[r2SCAN+rVV10] bare Ru(0001), Hf atom (bonded to 12 C) of intact adsorbed HfCp2Me2, coverage 0.99 per nm² (remark: at best metastable, as a reacted form is lower): length of the shortest hafnium–carbon bond = 2.23 Å, maximum Hf–C bond length = 2.60 Å, height along the surface normal, measured from the adsorbate-free slab's topmost heavy atom = 4.4 Å
[r2SCAN+rVV10] α-cristobalite SiO2(101) slab with single (Q3) silanols at a coverage of 4.9 nm⁻², Hf atom (in C12H14Hf; bonded to 10 C, and to O of the surface) of the adsorbed product of the step O-Hf(MeCp)2(OMe)* + H → O-Hf(MeCp)2* + MeOH (earlier: Hf(MeCp)2Me(OMe) binds at O-H and loses Me as CH4), adsorbed at a surface density of 0.61 × 10¹⁴ per cm² (remark: the product may have lower forms): length of the shortest hafnium–carbon bond = 2.44 Å, maximum Hf–C bond length = 2.53 Å, Hf–O bond length to the surface = 2.02 Å, height along the surface normal, measured from the adsorbate-free slab's topmost heavy atom = 2.0 Å
[r2SCAN+rVV10] Mo(110), with half a layer of O in threefold hollows (2×1), Hf atom (bonded to 12 C) of intact adsorbed HfCp2Me2, coverage 0.89 per nm² (remark: at best metastable, as a reacted form is lower): length of the shortest hafnium–carbon bond = 2.24 Å, maximum Hf–C bond length = 2.52 Å, height along the surface normal, measured from the adsorbate-free slab's topmost heavy atom = 3.3 Å